1. ferroelectric orthorhombic HfO₂, complex of fluorine incorporated on the oxygen sublattice and strontium incorporated on the hafnium sublattice, charge 0, spin 1/2, on the O site with 3 Hf at a mean 2.10 Å, about C1 symmetry, nucleus: Hf with 7 O at 2.01 to 2.33 Å, 2.08 Å from the atom with the most spin: PBEsol on HSE06 geometries (remark: this charge is never the stable one; the electron may be partly the host's own; the isotropic part lacks core polarization) Hf-177 isotropic HFCC -17.0 MHz, dipolar ¹⁷⁷Hf hyperfine coupling constant T (A∥ = a_iso + 2T) -0.73 MHz